Formula, Space group, Method, Result
Fe2PtPd, P4/mmm, PBEsol+DMFT, largest local d moment surviving at long times in the paramagnet 2.739 μB; largest instantaneous d-shell moment m_inst 2.909 μB
titanium dioxide (TiO2), No. 59, PBEsol+DMFT, largest local d moment surviving at long times in the paramagnet 0.025 μB; largest instantaneous d-shell moment m_inst 1.179 μB
TaFeRh2, P4/mmm, PBEsol+DMFT, largest local d moment surviving at long times in the paramagnet 1.406 μB; largest instantaneous d-shell moment m_inst 2.162 μB; quasiparticle mass enhancement factor m*/mb 2.698
N2VZr3, No. 38, PBEsol+DMFT, largest local d moment surviving at long times in the paramagnet 0.378 μB; largest instantaneous d-shell moment m_inst 1.879 μB; quasiparticle mass enhancement factor m*/mb 1.249